Calculated properties

Calculations on the gas-phase OA reaction Ir(hfac)(CO) + CH₄ ⟶ IrH(hfac)(CH₃)(CO) (hfac: hexafluoroacetylacetonate) with ωB97X-D3(BJ) yield a molar entropy of the transition structure for elementary step 2 of 2 on the singlet PES relative to the separated reactants (298 K, 1 bar) of -137.2 J/(mol K) and a vibrational zero-point term in H(TS) − H(separated reactants) for elementary step 2 of 2 along the singlet route of -0.2 kJ/mol.